Computed values

| Crystal | Space group | System | Theory | Remark | Result |
|---|---|---|---|---|---|
| cubic Gd3GaO | Pm-3m, cubic | -3.6% [001] uniaxial strain, lateral dimensions fixed | r2SCAN | not the ground state | N(E) within ~0.2 eV of EF 0.515 states/eV per atom; degree of spin polarisation around EF 20.77 %; maximum local spin moment 7.099 μB; total energy per atom referenced to zero strain 13.29 meV/atom; applied uniaxial stress (σ > 0 for tension) -6.160 GPa |
| hexagonal HfZrCSb | P-6m2, hexagonal | - | r2SCAN+D3(BJ)-ATM+SOC | - | N(E) within ~0.2 eV of EF 0.455 states/eV per atom |
| rhombohedral GeSi8C | R3m, rhombohedral | - | AM05 | - | N(E) within ~0.2 eV of EF 0.080 states/eV per atom |
| tetragonal NbCo4Al5 | P4/mmm, tetragonal | - | SCAN | - | N(E) within ~0.2 eV of EF 0.473 states/eV per atom |
| tetragonal HfAl2Mn3 | P4/mmm, tetragonal | [100]–[001] shear strain: +5.4% | TASK | - | N(E) within ~0.2 eV of EF 0.555 states/eV per atom; degree of spin polarisation around EF -39.97 %; maximum local spin moment 3.697 μB |
| Zr3In2Al | P4/mmm | - | r2SCAN+SOC | - | N(E) within ~0.2 eV of EF 0.638 states/eV per atom |
| V4NiPd | Cmmm | -3% biaxial strain in the (001) plane | rMS-RPBEl | - | N(E) within ~0.2 eV of EF 1.017 states/eV per atom |
| orthorhombic Zr2Zn3Ga | Pmm2, orthorhombic | - | r2SCAN | - | N(E) within ~0.2 eV of EF 0.463 states/eV per atom |
| hexagonal AlCu | P6/mmm, hexagonal | +1.2% strain applied along the [1-100] axis | WC | - | N(E) within ~0.2 eV of EF 0.308 states/eV per atom |
| trigonal Hf6N2O | P-31m, trigonal | at 2.5 gigapascals | PBEsol | - | N(E) within ~0.2 eV of EF 0.667 states/eV per atom |
| Ag2GeSn | P4/mmm | - | HSE06 | - | N(E) within ~0.2 eV of EF 0.302 states/eV per atom |
| CrGe2 | I4/mmm | - | LDA | - | N(E) within ~0.2 eV of EF 0.212 states/eV per atom; mean Fermi velocity ⟨vF⟩ 2.297 10⁵ m/s; GH 132.0 GPa; Hill Young's modulus EH 313.5 GPa; elastic constant C11 309.5 GPa; elastic constant C12 105.9 GPa |
| tetragonal LaLu2In | P4/mmm, tetragonal | - | PBEsol | - | N(E) within ~0.2 eV of EF 0.905 states/eV per atom; mean Fermi velocity ⟨vF⟩ 3.225 10⁵ m/s |
| NbPt6Sn | P4/mmm | - | optB88-vdW | - | N(E) within ~0.2 eV of EF 0.698 states/eV per atom |
| rhombohedral Au3AgZn4 | R-3m, rhombohedral | - | OFR2 | - | N(E) within ~0.2 eV of EF 0.240 states/eV per atom |
| tetragonal CuAuZnGeTe4 | I-4, tetragonal | - | r2SCAN | - | N(E) within ~0.2 eV of EF 0.062 states/eV per atom |
| tetragonal AgNi2VS4 | P-42m, tetragonal | - | r2SCAN+rVV10 | - | N(E) within ~0.2 eV of EF 0.559 states/eV per atom; degree of spin polarisation around EF -96.31 %; maximum local spin moment 0.735 μB |
| Ag2Pd3Sn2 | R3m | - | r2SCAN | - | N(E) within ~0.2 eV of EF 0.298 states/eV per atom |
| Ca2YS3 | P-3m1 | +3% uniaxial strain along [0001], other dimensions held | mBEEF | - | N(E) within ~0.2 eV of EF 0.233 states/eV per atom; total energy per atom referenced to zero strain 7.983 meV/atom; applied uniaxial stress (σ > 0 for tension) 3.498 GPa |
| rhombohedral BaPdAgGa | R3m, rhombohedral | - | r2SCAN+SOC | - | N(E) within ~0.2 eV of EF 0.557 states/eV per atom; mean Fermi velocity ⟨vF⟩ 5.637 10⁵ m/s |
| TaRu7 | P-6m2 | - | r2SCAN+D3(BJ) | - | N(E) within ~0.2 eV of EF 0.826 states/eV per atom |
| orthorhombic Ca2Mg2Au4AlGa | C222, orthorhombic | -4.5% (010) biaxial strain | rev-vdW-DF2 | doubtful | N(E) within ~0.2 eV of EF 0.427 states/eV per atom |
| hexagonal Y2Ni2Te | P-6m2, hexagonal | -2% (0001) biaxial strain | v2-sregTM | - | N(E) within ~0.2 eV of EF 1.106 states/eV per atom |
| orthorhombic CrRh | Pmma, orthorhombic | at 4 gigapascals | HSE06 | - | N(E) within ~0.2 eV of EF 0.812 states/eV per atom; mean Fermi velocity ⟨vF⟩ 4.447 10⁵ m/s |
| monoclinic Lu2ScZrP4 | P2/m, monoclinic | - | rev-vdW-DF2 | - | N(E) within ~0.2 eV of EF 0.223 states/eV per atom |
| body-centered cubic Pb | - | - | HSE12s | - | N(E) within ~0.2 eV of EF 0.540 states/eV per atom; mean Fermi velocity ⟨vF⟩ 14.68 10⁵ m/s |
| tetragonal BaFeRhP2 | I-4m2, tetragonal | +1% strain applied along the [001] axis | BLYP | - | N(E) within ~0.2 eV of EF 0.436 states/eV per atom |
| cubic AuLi | P213, cubic | constrained to the AuZn lattice | r2SCAN+SOC | - | N(E) within ~0.2 eV of EF 0.235 states/eV per atom |
| orthorhombic NbMo2Ru | Ama2, orthorhombic | - | PBEsol | - | N(E) within ~0.2 eV of EF 0.953 states/eV per atom; GH 109.8 GPa; Hill Young's modulus EH 289.8 GPa; Poisson's ratio (Voigt–Reuss–Hill average) 0.320; longitudinal sound speed in the polycrystalline material 6.329 km/s; polycrystalline transverse sound velocity 3.259 km/s |
| tetragonal HfTiMoCo | P4mm, tetragonal | constrained to the HfTiMoPt lattice | r2SCAN+rVV10 | - | N(E) within ~0.2 eV of EF 0.887 states/eV per atom; mean Fermi velocity ⟨vF⟩ 3.780 10⁵ m/s; degree of spin polarisation around EF -1.75 %; maximum local spin moment 1.356 μB |
| tetragonal YCoAl5 | P4/mmm, tetragonal | - | r2SCAN-L | - | N(E) within ~0.2 eV of EF 0.277 states/eV per atom |
| MoAu2Cu | P4/mmm | - | r2SCAN | - | N(E) within ~0.2 eV of EF 0.630 states/eV per atom |